Calculations on SrMnCoAs2 (I-4m2, No. 119) with DFT (r2SCAN) yield an average partial charge on strontium by Bader partitioning of 1.46 e, an average partial charge on manganese by Bader partitioning of 0.78 e, an average partial charge on cobalt by Bader partitioning of 0.25 e and an average partial charge on arsenic by Bader partitioning of -1.24 e.
Calculations on Be4B6O12S (I-43m) with DFT (r2SCAN) yield an average partial charge on beryllium by Bader partitioning of 1.75 e, an average partial charge on boron by Bader partitioning of 2.44 e, an average partial charge on oxygen by Bader partitioning of -1.67 e and an average partial charge on sulfur by Bader partitioning of -1.64 e.
Calculations on Zr2Au2InAl (Pm, No. 6) with DFT (r2SCAN) yield an average partial charge on zirconium by Bader partitioning of 1.72 e, an average partial charge on gold by Bader partitioning of -2.43 e, an average partial charge on indium by Bader partitioning of 0.08 e and an average partial charge on aluminum by Bader partitioning of 1.36 e.
With DFT (r2SCAN), we obtain for MgTaSn (P4/nmm, No. 129) an average partial charge on magnesium by Bader partitioning of 1.56 e, an average partial charge on tantalum by Bader partitioning of 0.06 e and an average partial charge on tin by Bader partitioning of -1.63 e.
Calculations on fcc Cs with DFT (r2SCAN) yield an average partial charge on cesium by Bader partitioning of 0.02 e.
With r2SCAN+rVV10, we obtain for Ca3SnTe4 (P4/mmm, No. 123) an average partial charge on calcium by Bader partitioning of 1.47 e, an average partial charge on tin by Bader partitioning of 0.73 e and an average partial charge on tellurium by Bader partitioning of -1.29 e.
With DFT (r2SCAN), we obtain for Ca2PtAg (Fm-3m, No. 225) an average partial charge on calcium by Bader partitioning of 1.36 e, an average partial charge on platinum by Bader partitioning of -1.81 e and an average partial charge on silver by Bader partitioning of -0.91 e.
Calculations on Fe6Ni5Pt (Cmmm, No. 65) with DFT (r2SCAN) yield an average partial charge on iron by Bader partitioning of 0.40 e, an average partial charge on nickel by Bader partitioning of -0.26 e and an average partial charge on platinum by Bader partitioning of -1.08 e.
Calculations on RbBiGe2Cl8 (P-1, No. 2) with r2SCAN+rVV10 yield an average partial charge on rubidium by Bader partitioning of 0.88 e, an average partial charge on bismuth by Bader partitioning of 1.77 e, an average partial charge on germanium by Bader partitioning of 1.19 e and an average partial charge on chlorine by Bader partitioning of -0.63 e.
Calculations on V8Mo4Cr (C2/m, No. 12) with DFT (r2SCAN) yield an average partial charge on vanadium by Bader partitioning of 0.42 e, an average partial charge on molybdenum by Bader partitioning of -0.78 e and an average partial charge on chromium by Bader partitioning of -0.24 e.
Calculations on Sc6NiAl2 (P-62m, No. 189) with DFT (r2SCAN) yield an average partial charge on scandium by Bader partitioning of 1.25 e, an average partial charge on nickel by Bader partitioning of -2.95 e and an average partial charge on aluminum by Bader partitioning of -2.27 e.
With DFT (r2SCAN), we obtain for Sr2MgAg3Zn4 (P-4m2, No. 115) an average partial charge on strontium by Bader partitioning of 1.38 e, an average partial charge on magnesium by Bader partitioning of 1.35 e, an average partial charge on silver by Bader partitioning of -0.85 e and an average partial charge on zinc by Bader partitioning of -0.39 e.